First-principles data

We ran r²SCAN on the (0001) surface plane of rhombohedral TaMo6 (space group #166) (19.1 Å slab) and found that its surface energy is 3.4 J/m^2.
When the (11-20) surface plane of trigonal BaMgZn2Ga2 (space group #164) (4.4 Å slab) is calculated with PBEsol, the surface energy is 0.8 J/m^2.